At the HSEsol level, Mg$_8$Cd$_7$Zn$_{16}$PoTe$_{32}$ (P$\bar{4}$2m) shows an energy of formation of -0.60 eV per atom.
According to r²SCAN, Y$_3$OsO$_7$ (yttrium osmium oxide) (Cmcm) has an energy of formation of -3.07 eV per atom.
According to r²SCAN, NaLi2Sc5Co4 (P4/mmm) has an energy of formation of -0.18 eV per atom.
According to HSE06+D3, thallium(I) sulfide (Tl$_2$S) (P6$_3$/mmc) has an energy of formation of -0.32 eV per atom. In experiments on Tl2S (anti-CdI2 type), the formation enthalpy is -97 kJ/mol.